Q: What does r2SCAN meta-GGA give for the Be4Ni3Al5O16 (-211) surface (#1) (remark: may be polar)?
A: The surface energy is 1.89 J/m2.

Task: estimate the r2SCAN meta-GGA result for the Cu2IrWRe2S8 (001) surface (#121) (remark: may be polar).
Answer: surface energy 0.86 J/m2

Q: What does r2SCAN meta-GGA give for the (01-12) surface of Zr8CoPd8Pb7Bi (R3m)?
A: The surface energy is 1.36 J/m2.

Task: estimate the r2SCAN meta-GGA result for the (102) surface of ZrTi2Cr3Ge3 (Amm2).
Answer: surface energy 1.77 J/m2

Q: What does r2SCAN+rVV10 give for the InSn3Sb (013) surface (#74)?
A: The surface energy is 0.60 J/m2.

Task: estimate the r2SCAN+rVV10 result for a (100)-oriented surface of ThSe2 (thorium(IV) selenide) (#62).
Answer: surface energy 0.75 J/m2

Task: estimate the r2SCAN meta-GGA result for the (0001) surface of Co5Si3 (P63/mcm).
Answer: surface energy 1.82 J/m2

Q: What does r2SCAN meta-GGA give for a (131)-oriented surface of LiCN (lithium cyanide) (#63)?
A: The surface energy is 0.60 J/m2.